First-principles data

r2SCAN+rVV10 gives triclinic C13H11ClF3NO2 in No. 2 a calculated bandgap energy of 3.4 eV. DFT-r2SCAN gives MoCo2Ru in Pmm2 a max. atomic-sphere spin moment m_s of 1.46 μB. r2SCAN+rVV10 gives Rb4MnAs2S8 in P-1 an E_form of -0.9 eV per atom. r2SCAN+rVV10 gives triclinic C4H14Br4N2Pb in No. 2 an electron effective mass parallel to the layers of 0.34 mₑ, an electron effective mass m_n* (density of states) of 1.4 mₑ, an effective density of states in the conduction band at room temperature of 4e+19 per cm³, a spacing of the two lowest CBs of 0.15 eV, a hole mass of 0.59 mₑ and an in-plane m_h* of 0.48 mₑ. DFT-r2SCAN predicts that tetragonal LaSnO in No. 129 has an ε_2 at 0.5 eV excluding the intraband (Drude) term of 5.6, an ε_2 at 0.75 eV excluding the intraband (Drude) term of 6.0, an ε_2 at 1 eV excluding the intraband (Drude) term of 4.9, an ε_2 at 1.25 eV excluding the intraband (Drude) term of 12, an ε_2 at 1.5 eV excluding the intraband (Drude) term of 23 and an ε_2 at 2 eV excluding the intraband (Drude) term of 6.9. DFT-r2SCAN predicts that tetragonal Pd5CuZn4 in No. 123 has a maximum ρλ over the transport axes of 18.6 ×10⁻¹⁶ Ω m². DFT-r2SCAN predicts that trigonal K3EuSb2O6 in No. 164 has a VB effective density of states at room temperature of 3.7e+20 per cm³, a spacing between the uppermost valence band and the next one of like spin of 0.00 eV and an energy separation between the spin-up and spin-down valence-band maxima of 0.17 eV. DFT-r2SCAN predicts that tetragonal Ta3B2 in No. 127 (remark: metallic, and in good metals electrons carry most of the heat) has an electronic contribution to the thermal conductivity at room temperature (Wiedemann–Franz law) of 79 W/(m·K), a bulk-to-shear modulus ratio of 1.37, a v_l of 6.00 km/s, a S-wave velocity V_S of 3.65 km/s, a mean acoustic wave velocity of 4.03 km/s, a Debye temp. of 516 K and a minimum lattice thermal conductivity of 1.4 W/(m·K). DFT-r2SCAN gives hexagonal MnAl5 in No. 189 a density of states at the Fermi energy of 0.41 per eV per atom. DFT-HSE06 predicts that monoclinic Rb2GeSe3 in No. 12 has a calculated bandgap energy of 2.5 eV. DFT-r2SCAN gives orthorhombic Sc5MgAg6 in No. 71 an ε_2 at 3 eV excluding the intraband (Drude) term of 7.7 and an ε_2 at 5 eV excluding the intraband (Drude) term of 5.2. r2SCAN + SOC predicts that orthorhombic Cs5SbS4F2 in No. 38 has a SOC-induced valence-band spin splitting of 3 meV and a conduction-band spin splitting of 0.00 meV.